First-principles data

- Rh2AlIn [Fm-3m], 1 + 1 superlattice: r2SCAN+rVV10 DOS near E_F (about ±0.4 eV) 0.432 states/eV per atom
- Ag₂Pd₂Rh₂ZrHf [No. 47], SL with (m, n) = (2, 2): r2SCAN formation energy -0.61 eV atom⁻¹